DFT results

## interface of In₀.₁₈₇₅Al₀.₁₈₇₅Ga₀.₆₂₅As₀.₂₅Sb₀.₇₅ with aluminum arsenide, coherently strained to (110)-oriented In₀.₄₉Ga₀.₅₁As
HSE06+SOC results
conduction band discontinuity ΔE_c (positive if higher in the second layer): 0.0529 eV
valence band discontinuity ΔE_v (positive if higher in the first layer): 1.20 eV
computed E_g(first layer): 0.570 eV
computed E_g(second layer): 1.83 eV

## interface of Ge₁₋ₓSnₓ (x = 0.125) with Si₁₋ₓSnₓ (x = 0.09375), coherently strained to (110)-oriented Ge₀.₉Sn₀.₁
HSE06+SOC results
conduction band discontinuity ΔE_c (positive if higher in the second layer): -0.150 eV
valence band discontinuity ΔE_v (positive if higher in the first layer): 0.490 eV
computed E_g(first layer): 0.295 eV
computed E_g(second layer): 0.635 eV

## interface of InₓGa₁₋ₓSb (x = 0.5) with In₀.₂₅Al₀.₇₅As₀.₂₅Sb₀.₇₅, coherently strained to (001)-oriented In₀.₂₅Al₀.₇₅Sb
HSE06+SOC results
conduction band discontinuity ΔE_c (positive if higher in the second layer): 0.558 eV
valence band discontinuity ΔE_v (positive if higher in the first layer): 0.385 eV
computed E_g(first layer): 0.271 eV
computed E_g(second layer): 1.21 eV

## interface of β-Al₀.₂₅In₀.₂₅Ga₁.₅O₃ with β-(AlₓGa₁₋ₓ)₂O₃ (x = 0.75), coherently strained to (010)-oriented β-Al₁.₅In₀.₂₅Ga₀.₂₅O₃
a dielectric-dependent hybrid+SOC results
conduction band discontinuity ΔE_c (positive if higher in the second layer): 1.61 eV
computed E_g(first layer): 5.08 eV
computed E_g(second layer): 6.88 eV

## interface of Ge₁₋ₓSnₓ (x = 0.125) with silicon, coherently strained to (001)-oriented Si₀.₈₇₅Sn₀.₁₂₅
HSE06+SOC results
conduction band discontinuity ΔE_c (positive if higher in the second layer): -0.586 eV
valence band discontinuity ΔE_v (positive if higher in the first layer): 0.973 eV
computed E_g(second layer): 0.708 eV

## interface of Ge₁₋ₓSnₓ (x = 0.125) with Si₁₋ₓGeₓ (x = 0.5625), coherently strained to (001)-oriented Si₀.₂₅Ge₀.₇₅
HSE06+SOC results
conduction band discontinuity ΔE_c (positive if higher in the second layer): -0.123 eV
valence band discontinuity ΔE_v (positive if higher in the first layer): 0.638 eV
computed E_g(second layer): 0.855 eV

## interface of ZnₓCd₁₋ₓSe (x = 0.6875) with CdₓMg₁₋ₓSe (x = 0.75), coherently strained to (001)-oriented CdS₀.₈₁₂₅Se₀.₁₈₇₅
HSE06+SOC results
conduction band discontinuity ΔE_c (positive if higher in the second layer): -0.172 eV
valence band discontinuity ΔE_v (positive if higher in the first layer): 0.191 eV
computed E_g(first layer): 1.80 eV
computed E_g(second layer): 1.81 eV

## interface of GaAs₁₋ₓSbₓ (x = 0.75) with InₓAl₁₋ₓAs (x = 0.0625), coherently strained to (110)-oriented In₀.₂₇₇Al₀.₇₂₃As
HSE06+SOC results
conduction band discontinuity ΔE_c (positive if higher in the second layer): 0.124 eV
valence band discontinuity ΔE_v (positive if higher in the first layer): 1.33 eV
computed E_g(first layer): 0.469 eV
computed E_g(second layer): 1.92 eV

## interface of InₓGa₁₋ₓAs (x = 0.5) with GaAs₁₋ₓSbₓ (x = 0.625), coherently strained to (001)-oriented InP
HSE06+SOC results
conduction band discontinuity ΔE_c (positive if higher in the second layer): 0.497 eV
valence band discontinuity ΔE_v (positive if higher in the first layer): -0.501 eV
computed E_g(first layer): 0.652 eV
computed E_g(second layer): 0.648 eV

## interface of InₓGa₁₋ₓSb (x = 0.25) with AlAs₁₋ₓSbₓ (x = 0.25), coherently strained to (001)-oriented GaAs₀.₂₅Sb₀.₇₅
HSE06+SOC results
conduction band discontinuity ΔE_c (positive if higher in the second layer): -0.0347 eV
valence band discontinuity ΔE_v (positive if higher in the first layer): 0.920 eV
computed E_g(first layer): 0.460 eV
computed E_g(second layer): 1.35 eV

## In0.125Ga0.875N/GaN on Al0.5Ga0.5N(0001)
HSE06+SOC results
conduction band discontinuity ΔE_c (positive if higher in the second layer): 0.385 eV
computed E_g(first layer): 2.74 eV
computed E_g(second layer): 3.29 eV

## interface of In₀.₃₇₅Ga₀.₆₂₅As₀.₇₅P₀.₂₅ with AlₓGa₁₋ₓAs (x = 0.3125), coherently strained to (001)-oriented GaAs
HSE06+SOC results
conduction band discontinuity ΔE_c (positive if higher in the second layer): 0.433 eV
valence band discontinuity ΔE_v (positive if higher in the first layer): 0.187 eV
computed E_g(first layer): 1.10 eV
computed E_g(second layer): 1.72 eV

## In0.9375Ga0.0625As/In0.25Al0.75Sb on In0.875Al0.125As(001)
HSE06+SOC results
conduction band discontinuity ΔE_c (positive if higher in the second layer): 1.28 eV
valence band discontinuity ΔE_v (positive if higher in the first layer): -0.460 eV
computed E_g(first layer): 0.322 eV
computed E_g(second layer): 1.14 eV

## Al0.8125Ga0.1875As0.3125P0.6875/Zn0.875Mg0.125Se on GaAs0.6875P0.3125(110)
HSE06+SOC results
remark: this method failed a lab check: barrier for electrons
conduction band discontinuity ΔE_c (positive if higher in the second layer): -0.00725 eV

## interface of InₓGa₁₋ₓAs (x = 0.75) with GaAs₁₋ₓSbₓ (x = 0.8125), coherently strained to (001)-oriented AlAs₀.₂₅Sb₀.₇₅
HSE06+SOC results
conduction band discontinuity ΔE_c (positive if higher in the second layer): 0.672 eV
valence band discontinuity ΔE_v (positive if higher in the first layer): -0.476 eV
computed E_g(first layer): 0.319 eV
computed E_g(second layer): 0.515 eV

## CdSe/ZnTe on GaSb(001)
HSE06+SOC results
conduction band discontinuity ΔE_c (positive if higher in the second layer): 1.35 eV
valence band discontinuity ΔE_v (positive if higher in the first layer): -0.780 eV
computed E_g(first layer): 1.39 eV
computed E_g(second layer): 1.96 eV
lab value: the interface of ZnTe with CdSe (zincblende): conduction band offset 1.22 eV (in size, film, type II alignment, x-ray photoelectron spectroscopy), valence band offset 0.64 eV (in size, film, type II alignment, x-ray photoelectron spectroscopy)

## interface of InₓGa₁₋ₓAs (x = 0.4375) with aluminum arsenide, coherently strained to (001)-oriented In₀.₁₂₅Al₀.₈₇₅As
HSE06+SOC results
conduction band discontinuity ΔE_c (positive if higher in the second layer): 0.500 eV
valence band discontinuity ΔE_v (positive if higher in the first layer): 0.649 eV
computed E_g(first layer): 0.764 eV
computed E_g(second layer): 1.91 eV

## interface of β-(AlₓGa₁₋ₓ)₂O₃ (x = 0.25) with β-Al₁.₅In₀.₂₅Ga₀.₂₅O₃, coherently strained to (−201)-oriented β-Ga₂O₃
a dielectric-dependent hybrid+SOC results
conduction band discontinuity ΔE_c (positive if higher in the second layer): 0.685 eV
computed E_g(first layer): 5.41 eV
computed E_g(second layer): 6.25 eV

## interface of In₀.₅Ga₀.₅As₀.₀₆₂₅Sb₀.₉₃₇₅ with aluminum antimonide, coherently strained to (001)-oriented In₀.₁₂₅Al₀.₈₇₅Sb
HSE06+SOC results
conduction band discontinuity ΔE_c (positive if higher in the second layer): 0.740 eV
valence band discontinuity ΔE_v (positive if higher in the first layer): 0.483 eV
computed E_g(first layer): 0.239 eV
computed E_g(second layer): 1.46 eV

## interface of GaAs₁₋ₓSbₓ (x = 0.5) with InₓAl₁₋ₓAs (x = 0.25), coherently strained to (001)-oriented In₀.₀₅Ga₀.₉₅As
HSE06+SOC results
conduction band discontinuity ΔE_c (positive if higher in the second layer): -0.00232 eV
valence band discontinuity ΔE_v (positive if higher in the first layer): 0.965 eV
computed E_g(first layer): 0.863 eV
computed E_g(second layer): 1.83 eV

## interface of gallium nitride with AlₓGa₁₋ₓN (x = 0.375), coherently strained to (0001)-oriented AlN
HSE06+SOC results
conduction band discontinuity ΔE_c (positive if higher in the second layer): 0.452 eV
computed E_g(first layer): 3.32 eV
computed E_g(second layer): 4.13 eV

## interface of In₀.₂₅Al₀.₇₅As₀.₅Sb₀.₅ with In₀.₂₅Al₀.₇₅As₀.₆₈₇₅Sb₀.₃₁₂₅, coherently strained to (001)-oriented In₀.₂₅Al₀.₇₅As₀.₆₈₇₅Sb₀.₃₁₂₅
HSE06+SOC results
conduction band discontinuity ΔE_c (positive if higher in the second layer): -0.111 eV
valence band discontinuity ΔE_v (positive if higher in the first layer): 0.160 eV
computed E_g(first layer): 1.51 eV
computed E_g(second layer): 1.56 eV

## interface of InₓGa₁₋ₓAs (x = 0.5) with In₀.₃₇₅Al₀.₆₂₅As₀.₈₇₅Sb₀.₁₂₅, coherently strained to (001)-oriented InP
HSE06+SOC results
conduction band discontinuity ΔE_c (positive if higher in the second layer): 0.636 eV
valence band discontinuity ΔE_v (positive if higher in the first layer): 0.109 eV
computed E_g(first layer): 0.652 eV
computed E_g(second layer): 1.40 eV

## Ge/Si0.75Ge0.25 on Si0.75Ge0.25(001)
HSE06+SOC results
conduction band discontinuity ΔE_c (positive if higher in the second layer): -0.347 eV
valence band discontinuity ΔE_v (positive if higher in the first layer): 0.784 eV
computed E_g(first layer): 0.583 eV
computed E_g(second layer): 1.02 eV

## interface of Si₁₋ₓGeₓ (x = 0.3125) with Si₁₋ₓGeₓ (x = 0.78125), coherently strained to (001)-oriented Si
HSE06+SOC results
conduction band discontinuity ΔE_c (positive if higher in the second layer): 0.185 eV
valence band discontinuity ΔE_v (positive if higher in the first layer): -0.491 eV
computed E_g(first layer): 0.896 eV
computed E_g(second layer): 0.590 eV

## interface of InₓGa₁₋ₓAs (x = 0.625) with InₓGa₁₋ₓAs (x = 0.3125), coherently strained to (001)-oriented In₀.₃₇₅Al₀.₆₂₅As
HSE06+SOC results
conduction band discontinuity ΔE_c (positive if higher in the second layer): 0.107 eV
valence band discontinuity ΔE_v (positive if higher in the first layer): 0.0546 eV
computed E_g(first layer): 0.557 eV
computed E_g(second layer): 0.719 eV

## interface of AlₓGa₁₋ₓN (x = 0.1875) with In₀.₁₂₅Al₀.₈₁₂₅Ga₀.₀₆₂₅N, coherently strained to (0001)-oriented Al₀.₁₈₇₅Ga₀.₈₁₂₅N
HSE06+SOC results
conduction band discontinuity ΔE_c (positive if higher in the second layer): 0.345 eV
computed E_g(first layer): 3.60 eV
computed E_g(second layer): 4.26 eV

## interface of GaAs₁₋ₓSbₓ (x = 0.125) with InₓGa₁₋ₓP (x = 0.3125), coherently strained to (001)-oriented GaAs
HSE06+SOC results
conduction band discontinuity ΔE_c (positive if higher in the second layer): 0.301 eV
valence band discontinuity ΔE_v (positive if higher in the first layer): 0.603 eV
computed E_g(first layer): 1.06 eV
computed E_g(second layer): 1.96 eV

## interface of GaAs₁₋ₓSbₓ (x = 0.0625) with In₀.₅Al₀.₄₃₇₅Ga₀.₀₆₂₅P, coherently strained to (001)-oriented Al₀.₀₆₂₅Ga₀.₉₃₇₅As
HSE06+SOC results
conduction band discontinuity ΔE_c (positive if higher in the second layer): 0.228 eV
valence band discontinuity ΔE_v (positive if higher in the first layer): 0.838 eV
computed E_g(first layer): 1.13 eV
computed E_g(second layer): 2.20 eV

## β-Al0.25Ga1.75O3/β-Al1.5Ga0.5O3 on β-Al1.25Ga0.75O3(−201)
a dielectric-dependent hybrid+SOC results
conduction band discontinuity ΔE_c (positive if higher in the second layer): 1.10 eV
computed E_g(first layer): 5.50 eV
computed E_g(second layer): 6.98 eV

## interface of In₀.₁₂₅Ga₀.₈₇₅As₀.₁₈₇₅Sb₀.₈₁₂₅ with AlₓGa₁₋ₓSb (x = 0.875), coherently strained to (001)-oriented GaSb
HSE06+SOC results
conduction band discontinuity ΔE_c (positive if higher in the second layer): 0.728 eV
valence band discontinuity ΔE_v (positive if higher in the first layer): 0.311 eV
computed E_g(first layer): 0.355 eV
computed E_g(second layer): 1.39 eV

## interface of CdS₀.₃₇₅Se₀.₅₆₂₅Te₀.₀₆₂₅ with cadmium selenide, coherently strained to (001)-oriented ZnTe
HSE06+SOC results
conduction band discontinuity ΔE_c (positive if higher in the second layer): -0.0477 eV
valence band discontinuity ΔE_v (positive if higher in the first layer): 0.00139 eV
computed E_g(first layer): 1.43 eV
computed E_g(second layer): 1.38 eV